First-principles data

## Re2SeTe3 in P-1, neutral Se interstitial, 36-atom cell
PBE0 results
computed largest eigenvalue gap in the neighborhood of the Fermi level: 1.425 eV
computed HOMO-LUMO energy gap ΔE$_{HL}$: 1.425 eV

## Cd$_5$HgSeTe$_5$ in P3m1, no. 156, neutral $\mathrm{Va_{Cd}}$ defect (site 5 of 5), 36-atom cell
r2SCAN+rVV10 results
remark: doubtful: the moment doesn't fit the electron count, so bands are partly filled on this k-mesh
M$_{tot}$ per cell: 0.952 μ_B
maximum atom-resolved spin moment: 0.144 μ_B

## N$_6$Sc$_8$Zr in R$\bar{3}$, no. 148, neutral $\mathrm{Zr_{Sc}}$ defect (3-fold site), 30-atom cell
PBEsol results
DOS within ~0.4 eV of E$_F$: 0.366 states/eV per atom

## As$_3$CuGe$_2$(010) surface in Cc, no. 9, 17.8 Å film
PBEsol+D3(BJ) results
remark: doubtful: it includes the strain energy of another functional's geometry
γ$_{surf}$: 1.10 J/m^2

## Cs4BiSbO5 in Cm
SCAN+rVV10 results
remark: doubtful: it includes the strain energy of another functional's geometry
formation energy from the elements: -1.58 eV/atom

## Sc3Ti5N8 in R-3m, neutral Ti-on-Sc antisite, 32-atom cell
HISS results
DOS within ~0.4 eV of E$_F$: 0.290 states/eV per atom

## CaIn2PbBr6 in R3, neutral Br vacancy (site 1 of 2), 30-atom cell, from the pure elements
HSE06 results
remark: doubtful: it includes the strain energy of another functional's geometry
formation energy E$_f$: 3.08 eV

## Hf$_5$Ru$_6$Zr(010) surface in Cmmm, no. 65, 6.8 Å film
HSE06 results
work function: 4.40 eV

## Lu$_4$O$_7$S in Cm, no. 8
r2SCAN+D4 results
formation energy from the elements: -2.89 eV/atom

## AgPd$_4$Sc$_3$ in R$\bar{3}$m, no. 166, $\mathrm{Cu_{Pd}}$ defect (next to 3 Ag, 6 Pd and 5 Sc), 1 in 16
PET-OMat-S (machine-learned potential) results
substitutional energy: 1.14 eV

## HfSe$_2$Te$_4$Zr$_2$ in Cm, no. 8
r²SCAN results
DOS within ~0.2 eV of E$_F$: 0.137 states/eV per atom

## C$_2$GaGeSc$_4$(11$\bar{2}$0) surface in P$\bar{6}$m2, no. 187, 4.9 Å film
r²SCAN results
DOS within ~0.2 eV of E$_F$: 0.180 states/eV per atom

## C$_2$KPdRb in P3m1, no. 156, $\mathrm{B_{C}}$ defect (site 2 of 2), 1 in 12
PBEsol results
remark: doubtful
M$_{tot}$ per cell: 1 μ_B
maximum atom-resolved spin moment: 0.223 μ_B

## Ga$_3$Rh$_2$RuSc$_3$(10$\bar{1}$0) surface in P$\bar{6}$2m, no. 189, 6.3 Å film
r²SCAN results
DOS within ~0.2 eV of E$_F$: 0.603 states/eV per atom

## Fe$_2$PdTi$_3$, thin film exposing the (110) face, about 8 Å thick (on the ordered crystal's own axes)
MGGAC results
computed VBM–CBM gap: 0.00 eV

## Al$_5$AsSb$_4$(100) surface in Imm2, no. 44, 8.6 Å film
HSE12s+SOC results
computed smallest direct gap: 1.329 eV

## Ti4CuSe8 in I-4m2, neutral N interstitial, 26-atom cell
r²SCAN results
DOS within ~0.4 eV of E$_F$: 0.424 states/eV per atom

## MoN$_4$WZn$_2$ in P$\bar{6}$m2, no. 187
HSE06 results
computed VBM–CBM gap: 0.93 eV

## LaIrAl in Pnma, (010) surface, 8.5 Å film
optPBE-vdW results
remark: doubtful: it includes the strain energy of another functional's geometry
γ$_{surf}$: 1.27 J/m^2

## YbPd2Pt in P4/mmm
LAK results
volume per atom: 17.6 A^3/atom

## antiferrodistortive O$_3$SrTi, $\mathrm{N_{O}}$ defect (6-fold site), 1 in 24
r²SCAN results
substitutional energy: 5.57 eV

## BiIn$_2$Sb(110) surface in I$\bar{4}$2d, no. 122, 9.4 Å film
LDA results
γ$_{surf}$: 0.48 J/m^2

## Cu$_2$MgS$_2$Se$_2$Si in Fmm2, no. 42
optPBE-vdW results
θ$_D$ from the mean sound velocity: 306.8 K

## AgHfPd$_{14}$ in P4/mmm, no. 123, neutral $\mathrm{Va_{Pd}}$ defect (site 1 of 5), 32-atom cell
HSE06 results
DOS within ~0.4 eV of E$_F$: 0.724 states/eV per atom

## Br$_4$CaTl$_2$ in P$\bar{1}$, no. 2
r²SCAN results
computed largest eigenvalue gap in the neighborhood of the Fermi level: 3.599 eV
computed HOMO-LUMO energy gap ΔE$_{HL}$: 3.599 eV

## LaO$_2$SbY in I4mm, no. 107
rev-vdW-DF2 results
DOS within ~0.4 eV of E$_F$: 0.160 states/eV per atom

## Ge$_2$Hf$_2$NbTa(001) surface in Immm, no. 71, 14.7 Å film
r²SCAN results
DOS within ~0.2 eV of E$_F$: 0.477 states/eV per atom

## AsBa$_4$P$_3$Ru$_4$ in I4mm, no. 107
r²SCAN results
density ρ: 5.565 g/cm³
average nearest-neighbor distance ⟨d$_{NN}$⟩: 2.669 Å
unit-cell parameter a: 5.786 Å
length of lattice vector c: 19.99 Å
avg. distance from P to its 4 NNs: 2.330 Å
avg. distance from As to its 4 NNs: 2.440 Å

## HfTaSi in P4/nmm, (100) surface, 7.6 Å film
HISS results
computed VBM–CBM gap: 0.00 eV

## Cd$_5$MgS$_4$Te$_2$ in P3m1, no. 156, $\mathrm{Se_{Te}}$ defect (next to 4 Cd), 1 in 8
r²SCAN results
unit-cell parameter a: 4.296 Å
length of lattice vector c: 20.92 Å
mean dopant-site bond length (CN = 4): 2.645 Å
change in average atomic volume: -0.887 %

## SSe$_3$SnTi, neutral $\mathrm{Va_{Se}}$ defect (site 5 of 6) in a sheet, 36-atom cell
r2SCAN+rVV10 results
remark: doubtful
work function: 5.63 eV

## GeHfRh(10$\bar{1}$0) surface in P$\bar{6}$2m, no. 189, 5.7 Å film
r2SCAN+SOC results
remark: doubtful: it includes the strain energy of another functional's geometry
γ$_{surf}$: 2.42 J/m^2